First-principles data

Formula  Symmetry  System  Method  Result
Al3GeMnSiY3  P-6  antiferromagnetic order between adjacent (10-11) planes  mBEEF  density of states within about 0.4 eV of the Fermi level 0.335 states/eV per atom; largest spin moment on one atom 3.209 μB
carbon diselenide  P-3m1  -  r2SCAN+rVV10  volume 16.8 Å³ per atom